Simulation summary

## rhombohedral Cu₉Au₅(10-11) surface (space group #166)
DFT (r2SCAN) results
E_surf: 1.06 J m-2

## monoclinic SbF₅(100) surface (space group #15)
r²SCAN+rVV10 results
E_surf: 0.14 J m-2

## BaMo3Te3 (space group P63/m), (23-50) surface
r²SCAN+rVV10 results
remark: perhaps lowered by a distortion
E_surf: 0.58 J m-2

## monoclinic (N₃S₄)(NO₃) (space group #14), (10-2)-oriented surface
r²SCAN+rVV10 results
E_surf: 0.13 J m-2

## triclinic Pd₄Ge(221) surface (space group #2)
DFT (r2SCAN) results
E_surf: 1.31 J m-2

## tetragonal LiAlCl₄(001) surface (space group #112)
DFT (r2SCAN) results
E_surf: 0.14 J m-2

## spinel CuInSnS₄(211) surface (space group #74)
r²SCAN+rVV10 results
E_surf: 0.66 J m-2

## monoclinic Ga₃₅RuN₃₆(110) surface (space group #8)
DFT (r2SCAN) results
E_surf: 1.72 J m-2